First-principles data

| Formula | Symmetry | Case | Method | Result |
|---|---|---|---|---|
| monoclinic Mg3Cd4HgSe8 | Pm | - | DFT (LDA) | hole mass (harmonic mean over directions) 0.253 m_e |
| SnPb2Ge3 | I-4m2 | +4.5% uniaxial strain along [100] | PET-MAD-S 1.6 (machine-learned potential) | energy relative to the unstrained cell 10.93 meV/atom; uniaxial stress, positive in tension 2.573 GPa |